Simulation summary

Formula & Symmetry & Case & Functional & Remark & Result \\
\hline
silicon-I & - & Pt interstitial defect, charge +1, spin 1/2, about C2h symmetry, nucleus: Pt with 6 Si at 2.38 to 2.43 Å, part of the defect, 2.38 Å from the atom with the most spin & PBEsol on HSE06 geometries & transition-metal guests' couplings missed their lab check; probably depends on the cell's size; the orbital term is left out, and may be large & axial hyperfine parameter b for platinum-195 (defined by A∥ = a + 2b) -15.7 MHz \\
F on the O site of an amorphous HfO2 film stacked between Pt(111) electrodes & - & 2.7 Å from the outermost electrode layer at interface 1, site with 2 Hf + 1 Pt nearest neighbours, areal density 9.9×10¹³ cm⁻² & r2SCAN & one site in one model; only its sign was checked against measurements & ΔΦB,n (> 0 when the effective work function increases) -0.01 eV \\
polar orthorhombic (Pca21) ZrO2 with Er on 6.25% of the cation sites and compensating vacancies on 1.56% of the O sites & - & stress-free, one quasi-random Zr30Er2O63 cell & PBEsol & not checked against measurements & orientationally averaged ε∞ 5.42 \\
bare Ag(111) & - & ordered monolayer of the thiol C18H38S (R-SH → RS* + ½ H2, R = octadecyl), 4.63 molecules per nm², 1 per cell & BEEF-vdW on rev-vdW-DF2 geometries & not checked against measurements; without the metal adatoms that real thiolates bind & monolayer formation energy per molecule from the uncoated substrate and the vapor (negative values favorable) -1.42 eV \\
bare (100) face of TiN & - & reaction RuO4 → RuO3* + O* at a full inhibitor layer of pivalic acid (bound by tBuCOOH → C5H9O2* + ½ H2; 3.9 per nm²), 1.78 nm² supercell & r2SCAN+rVV10 & not checked against measurements; from a constrained structure, not a true saddle; the reference layer relaxed to a lower form; the top may be a constrained point on the way into the layer & transition-state energy relative to the separated reactants 0.13 eV; shift of the transition-state energy by the inhibitor, inhibited less uninhibited surface, each at its best site 7.12 eV \\
amorphous phase of In-Ga-Zn-O with 1:4:1 cation stoichiometry & - & O atom (bonded to 3 Ga; 3.88 Å from the defect) (the lower in shift of 2 such) at interstitial H (charge +1; as a hydroxyl; nearest metals In at 2.4 Å, Ga at 2.5 Å, Ga at 2.6 Å, Ga at 2.8 Å and Ga at 3.0 Å) & r2SCAN & not checked against measurements; a learned potential made the glass; without the cell's charged background, about 0.2 eV higher per unit of positive charge; with the core hole its sign may differ & ΔEB(O 1s, initial state) with respect to the pristine-film O average -0.14 eV; initial-state O 1s core-level binding energy shift relative to the same atom in the defect-free structure 0.16 eV \\
monoclinic hafnium oxide & - & vanadium incorporated on the Hf sublattice, net magnetization 2 μB (q = -1), 3 μB (q = -2) & HISS & such values missed their lab check & energy released on relaxing charge state -1 from the equilibrium geometry of charge state -2 to its own 1.17 eV; Huang–Rhys factor in charge state -1, starting from the geometry of charge state -2 23; energy of the effective phonon mode at charge -1, 1D configuration coordinate for the -1/-2 transition 44 meV; energy released on relaxing charge state -2 from the equilibrium geometry of charge state -1 to its own 1.22 eV; Huang–Rhys factor in charge state -2, starting from the geometry of charge state -1 26; energy of the effective phonon mode at charge -2, 1D configuration coordinate for the -1/-2 transition 42 meV \\
Hf0.5Zr0.5O2 (Pca2₁) doped with Ce at 6.25% of the cation sublattice & - & (001) film, +3% biaxial strain, Hf15Zr15Ce2O64 SQS cell, single domain, axis 1 = long axis, axis 3 ∥ P (fluorite reference) & LDA & not checked against measurements & elastic constant C44 82 GPa; elastic constant C55 66 GPa; elastic constant C66 96 GPa \\
gas-phase ion-pair formation e⁻ + Ta(NEt2)2 → Ta(NEt2)⁻ + NEt2⁺ (rearranged) + e⁻ & - & - & ωB97M-V//ωB97X-D3(BJ) & not checked against measurements & thermodynamic threshold energy at 0 K 8.84 eV \\
gas-phase electron-impact dissociative ionization InH(OH)2 + e⁻ → H⁺ + In(OH)2 + 2e⁻ & - & - & CCSD(T)//ωB97X-D3(BJ) & not checked against measurements & thermodynamic threshold energy at 0 K 16.53 eV \\
Ni(PF3)4* dissociation into Ni(PF3)3* and PF3* on the Ni/Si-terminated NiSi(111) surface & - & - & harmonic transition-state theory on RPBE//rev-vdW-DF2 & - & 300 °C reverse rate constant per site at unit coverages, log10(k/s⁻¹) -5.7; log10 of the reactive uptake coefficient per gas-surface collision at T = 300 °C -22.4 \\
amorphous Ta2O5 with 4.7 OH per nm² & - & reaction O-H* + RuCp2 → O-Ru(C5H5)* + CpH (RuCp2 = bis(cyclopentadienyl)ruthenium), 1.27 nm² cell & r2SCAN+rVV10 & one patch of a glass that a learned potential made; the slab has a lower form & Bader charge of the reacting O atom at the transition state -1.24 e; Bader charge of the reacting H atom at the transition state 0.11 e; Bader charge of the reacting Ru atom at the transition state 0.79 e \\
fcc Cu(111) / melt-quenched W2B (≈ 10 Å) / fcc Cu(111) trilayer & - & mean of 3 small samples, listed from the bottom up, close-packed rows parallel, the two leads aligned & r2SCAN + Landauer transport & this method missed its lab check on sharp joins of pure metals; a learned potential made the glass; the film has reacted with the leads & AR 2.29 fΩ m² \\
AlCl adsorbed on the Ru (0001) facet & - & - & rev-vdW-DF2 & this method missed its lab check on binding energies & adsorption Gibbs free energy ΔG_ads(T, p) at T = 200 °C and p = 10 Pa, harmonic approximation -1.91 eV; adsorption Gibbs free energy ΔG_ads(T, p) at T = 300 °C and p = 10 Pa, harmonic approximation -1.68 eV; adsorption Gibbs free energy ΔG_ads(T, p) at T = 400 °C and p = 10 Pa, harmonic approximation -1.45 eV \\
Sb/Mo(110) surface alloy with 0.25 ML Sb in the top layer & - & - & RPBE & the added element's arrangement is assumed & work function Φ 4.1 eV \\
Zr2PbC MAX phase & - & r2SCAN lattice parameters and atomic positions & r2SCAN & - & product of bulk resistivity and electron mean free path for current along a, with constant mean free path 10.8 ×10⁻¹⁶ Ω m²; resistivity–mean free path product for transport along c, constant-λ approximation 35.0 ×10⁻¹⁶ Ω m²; product of bulk resistivity and electron mean free path ρ0λ (constant λ, conductivity averaged over directions) 14.0 ×10⁻¹⁶ Ω m² \\
h-boron nitride & - & Re incorporated on the B sublattice, each chemical potential set to the energy per atom of the pure element & r2SCAN+rVV10 with HSE06 band edges & not converged with the cell's size; not checked against measurements & ΔHf (EF = E_VBM + Eg/2) 8.29 eV; stable charge state q at midgap EF 0.00 e \\
wurtzite AlN co-doped with Ca (8.33% of cation sites) and Si (8.33% of cation sites) & - & (0001)-oriented film at -1% epitaxial strain, biaxial, one Al40Ca4Si4N48 special quasirandom structure, uniform switching through the hexagonal layered (h-BN-type) phase & r2SCAN & not checked against measurements & polarisation switching barrier 549.8 meV per formula unit; relative energy of the reversed state (initial state = 0, dopants not redistributed) 1.6 meV per formula unit; ferroelectric polarization Ps along c, half of the total reversal 2P_s 137.1 μC/cm2 \\
indium zinc oxide (amorphous, 1 In per 5 Zn) & - & Zn atom (bonded to 4 O; 3.19 Å from the defect) at an O vacancy (charge 0; the missing O was bonded to 3 In; nearest metals In at 1.8 Å, In at 1.9 Å, In at 2.3 Å, Zn at 3.1 Å and Zn at 3.2 Å) & HSE06 on r2SCAN geometries & such values missed their lab check; a learned potential made the glass; the sign means little, as η is near 1 & ⁶⁷Zn quadrupolar coupling constant C_Q -19.4 MHz \\
amorphous InGaZnO4 of low density (5.53 g/cm³) & - & O atom (of a hydroxyl; neighbours In at 2.09 Å (which has 5 O), In at 2.14 Å (6 O), In at 2.52 Å (7 O); H at 0.996 Å; 1.0 Å from the defect) at interstitial H (charge +1; as a hydroxyl; nearest metals Zn at 2.5 Å, In at 2.6 Å, In at 2.6 Å, In at 2.7 Å and Ga at 2.9 Å), 1 eV broadening, energy scale calibrated to ZnO's measured peak & r2SCAN with a full core hole & such values missed their lab check; a learned potential made the glass & O K-edge onset energy (σ = 0.25 Mb) 532.81 eV; E_centroid (O K-edge XAS, 528–548 eV) 539.62 eV; O K-edge XANES peak energy (peak 1 of 2) 534.1 eV; O K-edge NEXAFS peak energy (2nd peak out of 2) 539.9 eV \\
cyclo[C(CH2CH3)(SiI3)CHCHCHCH]* → EtCp* + SiI3* on Si-terminated NiSi2(111) & - & - & RPBE//rev-vdW-DF2 & not checked against measurements & surface reaction energy ΔE, each adsorbate in its own cell -1.16 eV \\
fcc Ir(111) with a flat, clean surface & - & 102 Å² surface cell & r2SCAN + Boltzmann transport & this method missed its lab check & complement of the specularity parameter, 1 - p (0 for specular scattering) 0.506; (ρ_film − ρ0)·t/2 for a thick film with two identical surfaces 2.97 μΩ cm nm; pre-relaxation diffuseness 1 - p of electron scattering (0 if perfectly specular) 0.505; Δρ·d per surface, thick-film limit, p = 0 5.86 μΩ cm nm \\
Cl-adsorbed monolayer MoS2 at a coverage of 8.6 Cl nm⁻² & - & removal of one surface atom as SCl2(g), 1.40 nm² surface cell & r2SCAN+rVV10 & not checked against measurements; a rebuilt layer, which a real surface needn't reach; an upper bound; its electronic state is in doubt & removal energy of the most easily removed site found, with surface species providing any ligands 1.98 eV \\
substitutional nitrogen impurity (N_O) in an amorphous oxide of In and Ga in the atomic ratio 2:1 & - & defect charge 0, two Ga–N bonds of 1.91 and 1.94 Å and one In–N bond of 2.28 Å & r2SCAN & a learned potential made the glass & Bader charge on that N atom -1.13 e \\
interstitial F in amorphous In-Ga-Zn oxide (In:Ga:Zn = 3:2:1) & - & at a site where it rests at charge -1 as a fluoride ion, with F bonded to Zn at 2.07 Å, Ga at 2.16 Å, In at 2.33 Å, Fermi level at the conduction band minimum, against ½F2 & HSE06 & a learned potential made the glass; not checked against measurements; one site in one model & formation energy in charge state -1 -2.97 eV \\
the gas-phase dissociative ionization e⁻ + SiH2(PH3) → SiH2 + PH3⁺ + 2 e⁻ & - & - & ωB97M-V//ωB97X-D3(BJ) & not checked against measurements & thermodynamic threshold energy at 0 K 10.77 eV \\
solid Ti(C5H5)(NMe2)2Cl & - & 4 formula units per primitive cell of the P21/c molecular crystal & rev-vdW-DF2 & this method missed its lab check on differences between like compounds; this functional's sublimation energies depend on the pseudopotentials & static sublimation energy without vibrational contributions 99.5 kJ/mol; subl. enthalpy (298 K) 94.6 kJ/mol; cohesive energy of the crystal relative to unrelaxed molecules 106.2 kJ/mol; negative of the monomer deformation energy in the crystal (−E_def) -6.7 kJ/mol \\
the gas-phase dissociation BFCl2⁺ → BFCl⁺ + Cl & - & - & ωB97M-V//ωB97X-D3(BJ) & not checked against measurements & E_diss at 0 K 1.26 eV \\
4H-silicon carbide & P63mc & O–N defect pair (O(i)–N(i)), 4H polytype, charge 0, spin 1/2, about Cs symmetry, nucleus: C with 4 Si at 1.84 to 1.91 Å, 2.67 Å from the atom with the most spin, mean of 2 alike & HSE06 & this charge is never the stable one & ¹³C isotropic hyperfine parameter a_iso 13.0 MHz; b(¹³C) (where A∥ = a + 2b) 2.25 MHz; site spin magnetisation (Voronoi-cell integration) 0.019 electrons; PAW-sphere s spin population of the atom 0.002 electrons; Np↑ − Np↓ in the atom's PAW sphere 0.011 electrons \\
gas-phase insertion Al(CH3CH(CH3)O)(CH3)2 + SiH2 → Al(CH3CH(CH3)O)(SiH2CH3)(CH3) & - & - & PW6B95-D3(BJ)//ωB97X-D3(BJ) & - & molar reaction enthalpy ΔrH at T = 298 K -226.9 kJ/mol \\
Si2N2O in non-crystalline form & - & reaction Si-O + HF → Si-F + H-O of one molecule with one Si-O bond, at one Si–O–Si linkage of 120°, 1.63 Å breaking bond selected for a low-energy saddle point, target Si bonded to 3 O and 1 N, leaving O to 2 Si & r2SCAN on r2SCAN+rVV10 geometries & barely checked against measurements; a learned potential made the glass; probably about 0.2 eV too low, to judge by coupled cluster on molecules; the attacked bond doesn't fully break & energy of the transition state with respect to the separated reactants (free molecule and glass) 0.21 eV; energy barrier relative to the most stable pre-reaction complex at the bond 0.62 eV \\
methyl-functionalized amorphous SiO2 (model of SiOCH) with 2.8 Si-CH3/nm² and 1.4 OH/nm² & - & reaction C2H3O2* + NH3 → AcOH + NH2* at a full inhibitor layer of acetic acid (bound by AcOH + OH* → C2H3O2* + H2O; 0.7 per nm²), 1.45 nm² supercell & r2SCAN+rVV10 & one patch of a glass that a learned potential made; the slab may have a lower form & dTS(H–O) of the bond formed in the reaction 1.18 angstrom; dTS(N–Si) of the bond formed in the reaction 1.81 angstrom; dTS(N–H) of the bond cleaved in the reaction 1.32 angstrom; dTS(O–Si) of the bond cleaved in the reaction 2.10 angstrom; lower bound for the imaginary normal-mode frequency of the first-order saddle point 540 1/cm; ZPE(TS) − ZPE(separated reactants) 0.02 eV \\